Formula, Space group, Case, Method, Result
YAu2Cl7, P1, -, the Bethe-Salpeter equation (on r2SCAN's bands), BSE-calculated electron–hole binding energy of the lowest-lying spin-singlet exciton 1.222 eV; singlet–triplet exchange splitting of the lowest exciton 170.2 meV
RbAgCrO4, P-3m1, -, the Bethe-Salpeter equation (on r2SCAN's bands), BSE-calculated electron–hole binding energy of the lowest-lying spin-singlet exciton 1.289 eV; E(first bright exciton) − E(S1) 96 meV; offset above S1 of the lowest singlet exciton that is not optically dark 96 meV; total oscillator strength per unit volume of the lowest-energy bright exciton 0.19 per nm³; lowest bright exciton oscillator strength for optimally polarised light 0.3 per nm³; singlet–triplet exchange splitting of the lowest exciton 321.7 meV
Na3LuTiO5, C2, -, the Bethe-Salpeter equation (on r2SCAN's bands), BSE-calculated electron–hole binding energy of the lowest-lying spin-singlet exciton 1.332 eV; E(first bright exciton) − E(S1) 313 meV; offset above S1 of the lowest singlet exciton that is not optically dark 120 meV; total oscillator strength per unit volume of the lowest-energy bright exciton 0.13 per nm³; lowest bright exciton oscillator strength for optimally polarised light 0.4 per nm³; singlet–triplet exchange splitting of the lowest exciton 121.3 meV
K2Sc2As2O7, P-3m1, gap: G0W0, the Bethe-Salpeter equation (on r2SCAN's bands), BSE-calculated electron–hole binding energy of the lowest-lying spin-singlet exciton 1.291 eV; E(first bright exciton) − E(S1) 0.000 meV; offset above S1 of the lowest singlet exciton that is not optically dark 0.000 meV; total oscillator strength per unit volume of the lowest-energy bright exciton 4.59 per nm³; lowest bright exciton oscillator strength for optimally polarised light 6.9 per nm³; singlet–triplet exchange splitting of the lowest exciton 933.6 meV
Li3SiB3O8, P2, gap: G0W0, the Bethe-Salpeter equation (on r2SCAN's bands), BSE-calculated electron–hole binding energy of the lowest-lying spin-singlet exciton 0.863 eV; offset above S1 of the lowest singlet exciton that is not optically dark 0.000 meV; singlet–triplet exchange splitting of the lowest exciton 84.9 meV
HBO2, P212121, gap: G0W0, the Bethe-Salpeter equation (on r2SCAN's bands), BSE-calculated electron–hole binding energy of the lowest-lying spin-singlet exciton 0.937 eV; E(first bright exciton) − E(S1) 542 meV; offset above S1 of the lowest singlet exciton that is not optically dark 542 meV; total oscillator strength per unit volume of the lowest-energy bright exciton 1.85 per nm³; lowest bright exciton oscillator strength for optimally polarised light 5.5 per nm³; singlet–triplet exchange splitting of the lowest exciton 122.6 meV
Y(NH2)3, P21/c, -, the Bethe-Salpeter equation (on r2SCAN's bands), BSE-calculated electron–hole binding energy of the lowest-lying spin-singlet exciton 0.863 eV; E(first bright exciton) − E(S1) 0.000 meV; offset above S1 of the lowest singlet exciton that is not optically dark 0.000 meV; total oscillator strength per unit volume of the lowest-energy bright exciton 2.25 per nm³; lowest bright exciton oscillator strength for optimally polarised light 6.7 per nm³; singlet–triplet exchange splitting of the lowest exciton 108.9 meV
(NO2)AgF6, R-3, -, the Bethe-Salpeter equation (on r2SCAN's bands), BSE-calculated electron–hole binding energy of the lowest-lying spin-singlet exciton 2.917 eV; energy of the first bright exciton relative to the lowest singlet 1459 meV; total oscillator strength per unit volume of the lowest-energy bright exciton 0.11 per nm³; lowest bright exciton oscillator strength for optimally polarised light 0.3 per nm³; singlet–triplet exchange splitting of the lowest exciton 478.7 meV